crystal; symmetry; functional; result; measured
GeHfSe₃; Pnma; r²SCAN+rVV10; volume per atom 26.0 Å3/atom; -
β-Ba₂O₄Ti; -; HSE06; calculated VBM–CBM gap 5.76 eV; -
ZnInGaTe4; I-4; r²SCAN+rVV10; volume per atom 31.8 Å3/atom; -
HfLi₂O₃; C2/c; r²SCAN+rVV10; volume per atom 9.8 Å3/atom; -
Cs₂Te₃; Cmc2₁; HSE06; "calculated minimum direct band gap 1.30 eV; calculated SOC-corrected band gap 1.14 eV"; -
zincite (OZn); -; QSGW with the vertex; "bandgap E_g (QSGW + vertex) 4.02 eV; vertex-corrected QSGW direct band gap 4.02 eV"; band gap 3.4 eV (wurtzite, 300 K), band gap 3.37 eV (wurtzite)
SnTe₂; P-3m1; r²SCAN+rVV10; heat of formation -0.14 eV atom⁻¹; -
Al₃Co₄Fe (211); Im-3m; r2SCAN; WF 4.63 eV; -